Calculated properties

Task: estimate the r2SCAN result for polar orthorhombic HfO2 (space group 29) with cation-site Ho at 18.8% and compensating O vacancies on 4.69% of the O sublattice (fully relaxed (zero stress), one Hf26Ho6O61 SQS realization, single ferroelectric domain, Voigt axes 1 ∥ long lattice vector and 3 ∥ P counted from fluorite) (remark: not checked against measurements; the polar phase is strongly distorted).
Answer: piezoelectric coefficient d33 -0.5 pm/V, piezoelectric coefficient d31 0.9 pm/V, piezoelectric coefficient d32 -0.7 pm/V, piezoelectric coefficient d15 4.1 pm/V, piezoelectric coefficient d24 9.1 pm/V and effective thin-film piezoelectric constant d33,f, clamped in plane, along c -0.35 pm/V

Task: estimate the HSE06 result for Be-Hf co-doped wurtzite GaN with 16.7% Be and 16.7% Hf on the cation sites (σ = 0, monodomain, single SQS configuration, Ga32Be8Hf8N48) (remark: the same calculation in r2SCAN+rVV10 missed its lab check).
Answer: piezoelectric coefficient d33 10.1 pm/V, piezoelectric coefficient d31 -3.8 pm/V, piezoelectric coefficient d15 -1.6 pm/V and effective thin-film piezoelectric constant d33,f, clamped in plane, along c 6.78 pm/V

Q: What does r²SCAN+rVV10 give for polar orthorhombic (Pca21) ZrO2 with Y on 6.25% of the cation sites and W on 3.12% of the cation sites (stress-free, one quasi-random Zr29Y2WO64 cell, single domain, axis 1 the long one and 3 along the polarization as counted from fluorite) (remark: not checked against measurements)?
A: The piezoelectric coefficient d33 is -2.9 pm/V, the piezoelectric coefficient d31 is -3.3 pm/V, the piezoelectric coefficient d32 is -3.1 pm/V, the piezoelectric coefficient d15 is -3.1 pm/V, the piezoelectric coefficient d24 is 8.7 pm/V and the effective thin-film piezoelectric constant d33,f, clamped in plane, along c is -4.85 pm/V.

Q: What does PBEsol give for w-ZnO with 8.33% In and 4.17% compensating vacancies on the cation sublattice (σ = 0, monodomain, single SQS configuration, Zn42In4O48) (remark: the same calculation in r2SCAN+rVV10 missed its lab check; the gap is narrow, which makes responses unsure)?
A: The piezoelectric coefficient d33 is 31.2 pm/V, the piezoelectric coefficient d31 is -11.6 pm/V, the piezoelectric coefficient d15 is -12.6 pm/V and the effective thin-film piezoelectric constant d33,f, clamped in plane, along c is 16.26 pm/V.

Task: estimate the LDA result for the polar Pca2₁ phase of HfO2 with 12.5 cat.% Gd and F on 6.25% of anion sites (fully relaxed (zero stress), one Hf28Gd4O60F4 SQS realization, single ferroelectric domain, Voigt axes 1 ∥ long lattice vector and 3 ∥ P counted from fluorite) (remark: not checked against measurements).
Answer: piezoelectric coefficient d33 -2.7 pm/V, piezoelectric coefficient d31 -0.4 pm/V, piezoelectric coefficient d32 -1.6 pm/V, piezoelectric coefficient d15 -0.7 pm/V, piezoelectric coefficient d24 8.5 pm/V and effective thin-film piezoelectric constant d33,f, clamped in plane, along c -3.44 pm/V

Q: What does HSE06 give for cation-codoped polar orthorhombic Hf0.5Zr0.5O2 containing Ba (6.25% of cation sites) and Nb (12.5% of cation sites) (fully relaxed (zero stress), one Hf13Zr13Nb4Ba2O64 SQS realization, single ferroelectric domain, Voigt axes 1 ∥ long lattice vector and 3 ∥ P counted from fluorite) (remark: not checked against measurements)?
A: The piezoelectric coefficient d33 is -3.7 pm/V, the piezoelectric coefficient d31 is -14.7 pm/V, the piezoelectric coefficient d32 is -3.9 pm/V, the piezoelectric coefficient d15 is -9.0 pm/V, the piezoelectric coefficient d24 is 4.5 pm/V and the effective thin-film piezoelectric constant d33,f, clamped in plane, along c is -6.90 pm/V.

Task: estimate the r²SCAN+rVV10 result for polar orthorhombic (Pca21) HfO2 with Sr on 3.12% of the cation sites and Ta on 6.25% of the cation sites (stress-free, one quasi-random Hf29Ta2SrO64 cell, single domain, axis 1 the long one and 3 along the polarization as counted from fluorite) (remark: not checked against measurements).
Answer: piezoelectric coefficient d33 -2.1 pm/V, piezoelectric coefficient d31 -3.0 pm/V, piezoelectric coefficient d32 -1.8 pm/V, piezoelectric coefficient d15 -2.2 pm/V, piezoelectric coefficient d24 7.2 pm/V and effective thin-film piezoelectric constant d33,f, clamped in plane, along c -3.64 pm/V